the reaction CH2CHCHCH* + O* → CH2CHCCH* + OH* on Ir(100) | optB88-vdW//rev-vdW-DF2 (remark: the same calculation in rev-vdW-DF2 missed its lab check) | activation barrier from the separately adsorbed reactants 1.39 eV